{"formula": "monoclinic RbSeO2F", "sg": "P2_1/m", "case": "(001)-plane biaxial strain: -1.6%", "xc": "r2SCAN", "remark": "doubtful", "hole effective mass (harmonic mean over directions) [m_0]": 3.758}
{"formula": "triclinic C4H10N4S2", "sg": "P-1", "case": "under 4 GPa", "xc": "rev-vdW-DF2", "remark": "doubtful", "hole effective mass (harmonic mean over directions) [m_0]": 1.937}